[PBE+D3] SnSiGe2O8 [P2] (remark: doubtful): mh* (harmonic average over directions) = 2.097 m_0
[DFT-PBE] Cu4Zn2HfTiSe8 [C2] (remark: doubtful): mh* (harmonic average over directions) = 0.716 m_0
[GLLB-SC] SnPtS2Se2 [P2/m], sheet, 2 layers (remark: doubtful): mh* (harmonic average over directions) = 0.748 m_0
[DFT-PBE] In2Al3GaN6 [Cm]: mh* (harmonic average over directions) = 0.581 m_0, mixing enthalpy with respect to Cm InAl2N3 and Cm InGa2N3 = 1.097 meV per atom
[rev-vdW-DF2] SnPbS2 [No. 11], two-dimensional structure, 3-layer: mh* (harmonic average over directions) = 0.388 m_0
[DFT (LDA)] GaInSc3N5 [No. 160]: mh* (harmonic average over directions) = 0.595 m_0, Voigt–Reuss–Hill shear modulus = 118.1 GPa, VRH Young's modulus = 301.0 GPa, maximum phonon frequency at Γ (simulation cell) = 656.5 cm^-1, mixing enthalpy with respect to R-3m Sc3In2N5 and R-3m Sc3Ga2N5 = 10.97 meV per atom, νH = 0.275
[GLLB-SC] delta-gallium monoselenide, two-dimensional structure, 1 ML: mh* (harmonic average over directions) = 2.799 m_0
[DFT-PBEsol] In6P5As [No. 8]: mh* (harmonic average over directions) = 0.088 m_0, Voigt–Reuss–Hill shear modulus = 31.77 GPa, VRH Young's modulus = 82.16 GPa
[DFT-r2SCAN] SnSi3C4 [No. 160]: mh* (harmonic average over directions) = 0.541 m_0
[r2SCAN+D3(BJ)] rhombohedral moly disulfide, two-dimensional structure, 3-layer: mh* (harmonic average over directions) = 0.816 m_0
[r2SCAN+D3(BJ)] SnGe3S6Se2 [No. 1] (remark: doubtful): mh* (harmonic average over directions) = 0.668 m_0
[DFT-PBEsol] Ga3AlSc4O12 [No. 146] (remark: doubtful): mh* (harmonic average over directions) = 2.381 m_0